First-principles data

When KCoO2 (space group Pca21) is calculated with r2SCAN+U, the net moment is 0.00 μB/atom.

We ran r2SCAN+rVV10 on Zr₂I₃Cl (space group #11) and found that its energy of formation is -1.25 eV/atom.

We ran r2SCAN+U on Mn₂Y₃As₂F₇ (space group #44) and found that its largest atomic moment is 4.20 μB, its magnetisation is 0.00 T and its lead of parallel spins over the best other order is -333 meV per magnetic atom.

When CrTl₃S₄ (space group #217) is calculated with r2SCAN+rVV10 (remark: the magnetic order is undecided), the largest atomic moment is 1.28 μB, the magnetisation is 0.06 T, the size of the spin polarisation at Fermi level is 100 % and the lead of parallel spins over the best other order is 2 meV per magnetic atom.

We ran DFT-r2SCAN on FeMnBa₂O₅ (space group #39) and found that its largest altermagnetic splitting is 0.13 eV, its mean altermagnetic splitting is 0.015 eV and its lead of the best altermagnetic order over the best other is 13.7 meV per magnetic atom.

When TaLi₃S₄ (space group #31) is calculated with DFT-r2SCAN, the volume is 21.8 Å³/atom.

When AuCaLiGe (space group #216) is calculated with DFT-PBE, the calculated band gap is 0.00 eV.

When Ir₂LaB₂ (space group #70) is calculated with DFT-r2SCAN, the net moment is 0.00 μB/atom.

We ran r2SCAN+U on VMnNaO₄ (space group #63) and found that its largest atomic moment is 4.15 μB, its magnetisation is 0.00 T and its lead of parallel spins over the best other order is -4 meV per magnetic atom.

When FeLiSe₂ (space group #160) is calculated with r2SCAN+rVV10, the largest atomic moment is 3.50 μB, the magnetisation is 0.00 T and the lead of parallel spins over the best other order is -250 meV per magnetic atom.

We ran r2SCAN linear response on CoNa₂S₂ (space group #115) and found that its magnon bandwidth by linear response is 58 meV, its Curie-Weiss temperature by linear response is -317 K and its magnon speed by linear response is 24.7 km/s.

We ran DFT-HSE06 on beta-MgH₂ (space group #205) and found that its calculated least direct gap is 4.33 eV.

When B₃O₄F (space group #4) is calculated with evGW0, the calculated band gap is 12.80 eV.

When a (010)-oriented PdTi surface (space group #63) is calculated with DFT-r2SCAN, the work function is 4.37 eV.

We ran DFT-r2SCAN on RbSb₂O₃I (space group #160) and found that its net moment is 0.00 μB/atom.

We ran DFT-r2SCAN on Ir₄Fe₂Mn₂B (space group #123) and found that its volume is 13.1 Å³/atom.